Computed values

We ran RPBE//rev-vdW-DF2 on the reaction Ru(hfac)2(CO)2* + O* → Ru(CF3C(O)CC(CF3)O)(hfac)(CO)2* + OH* on Ru(0001) (hfac: hexafluoroacetylacetonate) (remark: this method puts whole depositions too far uphill) and found that its reaction energy (each species adsorbed separately) is 0.01 eV.

We ran r2SCAN+rVV10 on the reaction BuSH → C4H9S* + H* (by C-H scission; BuSH = butanethiol) on clean (110) surface of molybdenum (1.12 nm² supercell) (remark: not checked against measurements) and found that its reaction energy (from the separated reactants to the adsorbed products) is -2.39 eV.